infinite-layer NiO2Sr by PBEsol -> bulk elastic modulus 130 GPa
PtPd2In (P4/mmm) by PET-OMat-S (machine-learned potential) -> bulk elastic modulus 156 GPa
Pt2ZnAl2 (P-3m1), at 8 GPa by PET-MAD-S 1.6 (machine-learned potential) -> bulk elastic modulus 177 GPa
Ag2MnSSe3Si (Cm) by PBEsol -> bulk elastic modulus 62 GPa
MoPt2W (P4/mmm) by r2SCAN -> bulk elastic modulus 306 GPa
Hf4N4Nb (I4/m) by r2SCAN -> bulk elastic modulus 254 GPa
Ge3Ni2RhSc3 (Amm2) by SevenNet-l3i5 (machine-learned potential) -> bulk elastic modulus 127 GPa
BiNbO6Sr2 (C2/m), cell parameters taken from Ba2BiNbO6 by PBEsol -> bulk elastic modulus 102 GPa
BeMg4Te5 (I-4) by r2SCAN -> bulk elastic modulus 42 GPa
TiPdSi (Pnma) by PBEsol -> bulk elastic modulus 182 GPa
C2InMo3 (P6_3/mmc) by r2SCAN -> bulk elastic modulus 210 GPa
Sc5Sb4Te (I4/m) by PBEsol -> bulk elastic modulus 72 GPa
sodium titanium disulfide (P-3m1) by HSE06 -> bulk elastic modulus 69 GPa
GaGe2Ni8 (Immm) by r2SCAN -> bulk elastic modulus 190 GPa
ferric telluride (R-3) by MACE-MPA-0 (machine-learned potential) -> bulk elastic modulus 37 GPa
AsHf4SSi2 (P-6m2) by MACE-MPA-0 (machine-learned potential) -> bulk elastic modulus 114 GPa